First-principles data

With GGA-PBE, we obtain for YNaC2O6 (C2) (+1.6% axial strain in the [100] direction) a calculated band gap of 4.62 eV.

Calculations on osbornite (TiN) (ε = +1.5% along [110], all other strain components zero) with PET-OMAD-S (machine-learned potential) (remark: without LO-TO splitting) yield a top optical phonon of 535 cm⁻¹.

With GGA-PBEsol, we obtain for SbTe4 (P4/mcc) (remark: doubtful) a density of states within about 0.2 eV of the Fermi level of 0.363 states/eV per atom.

With PET-MAD-S 1.6 (machine-learned potential), we obtain for ZrHf3O8 (P-4m2) ((100)-plane biaxial strain: +1.6%) a volume of 11.4 Å³ per atom.

With GGA-PBEsol, we obtain for GaAlNP (P3m1) (remark: without LO-TO splitting) a top optical phonon of 664 cm⁻¹.

With GGA-PBE, we obtain for Pt4SiGe3 (R3) (at the lattice parameters of Co4SiGe3) a calculated band gap of 0.00 eV.

Calculations on Ba3Sn2TiO9 (P4/mmm) (-1.6% biaxial strain in the (100) plane) with r²SCAN yield an energy relative to the unstrained cell of 8.173 meV/atom and a mean in-plane stress, positive in tension of -5.829 GPa.

Calculations on vacancy-ordered double perovskite PdRb2Cl6 with r²SCAN yield a calculated smallest direct gap of 1.500 eV.

Calculations on InLiO2 (P4/mmm) with GGA-PBE (remark: without LO-TO splitting) yield a top optical phonon of 629 cm⁻¹.

With PBE0, we obtain for BiAgPCl (Pmn2_1) (+0.75% axial strain in the [100] direction) a calculated band gap of 1.58 eV.

With SevenNet-l3i5 (machine-learned potential), we obtain for CdInAlO4 (Imma) (+1.12% shear strain between [001] and [100]) an energy relative to the unstrained cell of 0.375 meV/atom and a shear stress of 0.855 GPa.

Calculations on Fe2CoSr3O6 (P4/mmm) with SevenNet-l3i5 (machine-learned potential) yield a shear modulus (Hill average) of 46.64 GPa, a Young's modulus (Hill average) of 120.1 GPa, an elastic constant C11 of 174.8 GPa, an elastic constant C12 of 112.2 GPa, an elastic constant C13 of 40.57 GPa and an elastic constant C33 of 140.7 GPa.

With PBE+D3(BJ), we obtain for trigonal Se (P3221) (+1% biaxial strain in the (0001) plane) a lattice constant a of 4.102 Å, a lattice constant c of 5.107 Å, a density of 5.287 g/cm³, a mean distance to the nearest neighbour of 2.439 Å, a shortest distance from Se to its first shell of neighbours of 2.439 Å and a longest distance from Se to its first shell of neighbours of 2.439 Å. Measurements on unstrained Se (gray, hexagonal, P3121) find a = 4.364, c = 4.959 Å. Measurements on unstrained Se (α, blue, hexagonal, P3121) find a density of 4.79 g/cm³ (293 K).

Calculations on a free-standing 2D crystal of GeO2 with PBE+SOC yield a calculated smallest direct gap of 3.137 eV.

Calculations on WNbTa2C4 (R3m) with PET-MAD-S 1.6 (machine-learned potential) yield an energy of formation of -0.49 eV per atom.

Calculations on L11 CuPt (R-3m) (at a pressure of 12 GPa) with MEAM (force field) yield an enthalpy relative to the CsCl type structure of -87.24 meV/atom.